First-principles data

| Crystal | Space group | Functional | Remark | Calculated band gap [eV] |
|---|---|---|---|---|
| cubic LiMnAs (lithium manganese arsenide) | F-43m | r2SCAN+rVV10 | - | 1.2 |
| orthorhombic PoTeSe | Cmc2<sub>1</sub> | rev-vdW-DF2 | - | 0.3 |
| tetragonal Sr<sub>2</sub>FeAuS<sub>4</sub> (strontium iron gold sulfide) | P4/mmm | DFT (r2SCAN) | - | 0.0 |
| triclinic NaSmUO<sub>5</sub> (sodium samarium uranium oxide) | P-1 | DFT (r2SCAN) | 4f levels left out | 1.9 |
| BaBiS2F | Aem2 | DD-r2SCANH with spin-orbit coupling | - | 1.6 |
| rhombohedral Sr<sub>3</sub>YTiO<sub>6</sub> (strontium yttrium titanium oxide) | R-3c | DFT (r2SCAN) | - | 0.8 |
| orthorhombic Ba<sub>3</sub>Sn<sub>4</sub>Ge<sub>2</sub> (barium tin germanide) | Pnma | DFT (r2SCAN) | - | 0.4 |
| rhombohedral CsMg(BF<sub>4</sub>)<sub>3</sub> | R-3 | hybrid DFT (HSE06) | - | 10.4 |
| tetragonal ScAgC (scandium silver carbide) | I4/mmm | DFT (r2SCAN) | - | 0.0 |
| cubic TiMnRuAl intermetallic | F-43m | r2SCAN+rVV10 | - | 0.0 |
| trigonal NbN<sub>2</sub> (niobium dinitride) | P-3m1 | DFT (r2SCAN) | - | 0.0 |
| orthorhombic N<sub>3</sub>Cl (chlorine azide) | Pbcm | HSE06+D3 | - | 3.8 |